## tetragonal P42/nmc HfO2 with Tb substituting 12.5% of the cation sites and charge-compensating vacancies on 3.12% of the O sites, zero external stress, random alloy modelled by one Hf28Tb4O62 SQS
r2SCAN+rVV10 results
remark: the tetragonal cell is distorted, and is tetragonal only on average; the cell is held, and may deform if free
Born effective charge Z* of Tb (average): 4.01 e
Born effective charge Z* of Hf (average): 5.20 e
Born effective charge Z* of O (average): -2.61 e